Calculated properties

Formula & Space group & Case & Method & Remark & Result \\
\hline
AlFe$_{3}$Hf$_{2}$ & P6$_{3}$/mmc, #194 & Zr$_\text{Hf}$, 1 in every 12 substituted & DFT (PBEsol) & - & density of states within about 0.4 eV of the Fermi level 0.668 states/eV per atom; spin polarisation near the Fermi level 4.39 %; net spin moment of the cell 20.03 μB; largest spin moment on one atom 1.441 μB \\
Pd5Zn & P-62m & neutral Zn vacancy, 36-atom cell, Pd-rich & DFT (r2SCAN) & - & formation energy 1.48 eV \\
Ag$_{8}$Ni (110) & I4/mmm, #139 & 18.0 Å slab & EAM (force field) & - & surface energy 0.95 J/m² \\
CuTaGe & Pnma, #62 & v$_\text{Ta}^{0}$, 24-atom host supercell & DFT (r2SCAN) & - & density of states within about 0.4 eV of the Fermi level 0.330 states/eV per atom \\
In$_{2}$Zr (001) & I4$_{1}$/amd, #141 & 6.8 Å slab & r2SCAN+SOC & doubtful: it includes the strain energy of another functional's geometry & surface energy 1.13 J/m² \\
B2 CuGd (110) & - & 14.6 Å slab & DFT (PBEsol) & - & net magnetic moment 3.60 μB per atom \\
Ga$_{2}$ZnY$_{3}$ & - & thin (110)-oriented layer, ca. 10 Å thick, outermost gallium exchanged for tin & hybrid DFT (HSE06) & - & computed band gap 0.00 eV \\
ordered Sn$_{0.5}$Ge$_{0.5}$O$_{2}$ (100) & Pmmm, #47 & 7.6 Å slab & HSE03 & - & computed smallest direct gap 1.832 eV \\
La$_{5}$Si$_{2}$Te & Fmmm, #69 & Te$_\text{Si}^{0}$ (site 1 of 2), 32-atom host supercell & DFT-LDA & - & density of states within about 0.4 eV of the Fermi level 1.119 states/eV per atom \\
BiCoLa$_{3}$ (100) & I4/mcm, #140 & 7.4 Å slab & WC & doubtful & density of states within about 0.2 eV of the Fermi level 0.780 states/eV per atom \\
InPt$_{3}$Rh (001) & Cmcm, #63 & 5.9 Å slab & hybrid DFT (HSE06) & doubtful: it includes the strain energy of another functional's geometry & surface energy 1.85 J/m² \\
CeAl$_{2}$Ge$_{2}$ & P-3m1, no. 164 & - & hybrid DFT (HSE06) & - & density of states within about 0.2 eV of the Fermi level 0.674 states/eV per atom; spin polarisation near the Fermi level 66.68 %; largest spin moment on one atom 1.040 μB \\
Sc$_{5}$SiS$_{5}$ (100) & C2/m, #12 & 11.0 Å slab & hybrid DFT (HSE06) & doubtful: it includes the strain energy of another functional's geometry & surface energy 1.55 J/m² \\
Sn$_{6}$Ni$_{4}$Ca & I$\bar{4}$2m, #121 & - & PET-OMat-S (machine-learned potential) & - & volume 20.0 Å³ per atom \\
Hg2Zn3Se2Te3 & R3m & - & DFT (PBEsol) & - & lowest optical phonon at the zone centre (negative if imaginary) 19.87 cm⁻¹ \\
Pt$_{3}$Rb$_{2}$S$_{4}$ (110) & Fmmm, #69 & 5.5 Å slab & DFT (r2SCAN) & - & ionization potential 3.45 eV \\